Computed values

BaLaScHfO6 in R3 by OFR2 (remark: doubtful: the cell and its end members may not have kept one structure) => energy of mixing from BaLa2HfO6 and BaSc2HfO6 in the R3 structure -12.21 meV/atom